Computed values

Compound & Space group & Theory & Result \\
\hline
HfWN & P3m1, #156 & DFT (r2SCAN) & Θ_D (elastic) 412.1 K \\
ordered Sc0.5Al0.5N & P4/mmm, #123 & DFT (PBE) & conduction-band effective mass 0.24 m0 \\
SnW3O8 & Immm, #71 & DFT (PBE) & mean density of states in a window of roughly ±0.4 eV centred on E_F 0.446 states/eV per atom \\
rock salt yttrium monoselenide & - & DFT (r2SCAN) & mean density of states in a window of roughly ±0.2 eV centred on E_F 0.495 states/eV per atom; average band velocity magnitude at E_F 8.569 10⁵ m/s; arithmetic mean of the Voigt and Reuss shear moduli 35.30 GPa; aggregate Young's modulus Y (VRH) 92.95 GPa; elastic modulus C11 205.9 GPa; elastic modulus C12 23.81 GPa \\